{"formula": "In2BiS", "sg": "P4/mmm", "xc": "r²SCAN+SOC", "average DOS within approximately ±0.2 eV of the Fermi level [states/eV per atom]": 0.348, "Fermi velocity averaged over the Fermi surface [10⁵ m/s]": 8.635}
{"formula": "Rb2CaSe2O8", "sg": "R-3m", "xc": "GGA-PBEsol", "lowest zone-center optical phonon frequency (negative if imaginary) [cm-1]": -61.14, "relative permittivity εr (electronic contribution, averaged over directions)": 2.926, "n∞ (orientational average)": 1.711, "linear birefringence (e-ray index minus o-ray index)": -0.034}